First-principles data

- gaseous As(NMe2)2, name: bis(dimethylamido)arsenic: ωB97X-D3(BJ) ZPE correction 4.488 eV
- gaseous SiClBrI, name: bromochloroiodosilyl radical: ωB97X-D3(BJ) ZPE correction 0.111 eV
- gaseous W(C2H4)(CO)5, name: pentacarbonyl(ethylene)tungsten: ωB97X-D3(BJ) ZPE correction 2.616 eV
- gaseous PbMe4⁺, doublet, cation of: tetramethyllead: ωB97X-D3(BJ) ZPE correction 3.856 eV
- gaseous Cu(hfac)(vtms)⁺, doublet, cation of: (hexafluoroacetylacetonato)(vinyltrimethylsilane)copper: ωB97X-D3(BJ) ZPE correction 6.096 eV
- gaseous BHBr2⁻, doublet, anion of: dibromoborane: ωB97X-D3(BJ) ZPE correction 0.335 eV
- gaseous WCp2H⁻, singlet, anion of: bis(cyclopentadienyl)hydridotungsten: ωB97X-D3(BJ) ZPE correction 4.738 eV
- gaseous AsMe2(SMe)⁻, doublet, anion of: (methanethiolato)dimethylarsine: ωB97X-D3(BJ) (remark: the ion is at best metastable) ZPE correction 3.024 eV
- gaseous MoF3⁻, quintet, anion of: molybdenum trifluoride: ωB97X-D3(BJ) (remark: a ground state's spin is unsure) ZPE correction 0.121 eV
- gaseous AuMe2⁻, singlet, anion of: dimethylgold: ωB97X-D3(BJ) ZPE correction 1.882 eV
- gaseous MoCp2F⁻, singlet, anion of: bis(cyclopentadienyl)fluoromolybdenum: ωB97X-D3(BJ) ZPE correction 4.616 eV
- gaseous ZnH(OSiMe3), name: hydrido(trimethylsiloxo)zinc: ωB97X-D3(BJ) ZPE correction 3.325 eV
- gaseous MoOFCl⁻, doublet, anion of: chlorofluorooxomolybdenum: ωB97X-D3(BJ) ZPE correction 0.152 eV
- gaseous GaH3(PH3)⁺, doublet, in loosely held pieces, cation of: trihydrido(phosphine)gallium: ωB97X-D3(BJ) ZPE correction 1.267 eV, lowest harmonic vibrational frequency 67 cm-1, largest harmonic wavenumber 4202 cm-1
- gaseous InH(NH3)⁻, doublet, in loosely held pieces, anion of: amminehydridoindium: ωB97X-D3(BJ) ZPE correction 1.087 eV, lowest harmonic vibrational frequency 94 cm-1, largest harmonic wavenumber 3608 cm-1
- gaseous Rh(acac), name: (acetylacetonato)rhodium: ωB97X-D3(BJ) (remark: a ground state's spin is unsure) ZPE correction 3.082 eV